Calculated properties

CF2 at the mono-F-terminated Si(111) surface, one F per topmost Si, molecular adsorption, coverage 0.87 nm⁻² | ωB97M-V//r2SCAN+rVV10 (remark: not checked against measurements; an idealized termination; at best metastable, as a reacted form is lower in r2SCAN+rVV10) | adsorption energy (negative if bound) -0.20 eV